DFT results

crystal  symmetry  system  method  mean electron effective mass [electron masses]
Zn2CdGa2GeO8  Cm, No. 8  uniaxial strain ∥ [010]: -1.5%, transverse dimensions constant  DFT (PBE)  0.17